Computed values

Within r2SCAN molecular dynamics, one impact of a neutral 50 eV Ar atom on adsorbate-free buckled-dimer Si(100)-p(2×2) surface (incident at 55° from the normal, on a line that passes 1.52 Å from Si 0.7 Å below the top and 1.34 Å from Si 1.4 Å below the top, slab at 0 K, depths below the host's highest atom, negative above it) (remark: one trajectory, not a mean) is found to have a projectile kinetic energy at 290.8 fs of 1.07 eV.